DFT results

With r2SCAN, we obtain for Lu2S2Te in Immm a hole mass (harmonic mean over directions) of 0.332 m_e.

With PBEsol, we obtain for SrZnW2O8 in I-4 (remark: doubtful: two programs disagree under PBEsol) a hole mass (harmonic mean over directions) of 2.064 m_e.